First-principles data

[DFT (PBEsol)] α-cristobalite SiO2(101) surface with 4.9 single silanol groups per nm², band of the bend of OH bonded to Si (mixed with the Si-O stretch of OH bonded to Si; motion of the slab's own bonds; the 3rd highest in wavenumber of 3 such; one mode per cell) at the reacting site after the step O-H* + HfCp(NMe2)3 → O-Hf(C5H5)(NMe2)2* + HNMe2, cell area 1.6 nm² (remark: not checked against measurements; the product may have lower forms; rough, from few k-points): sum of the two in-plane components of the infrared intensity per cell = 70 km/mol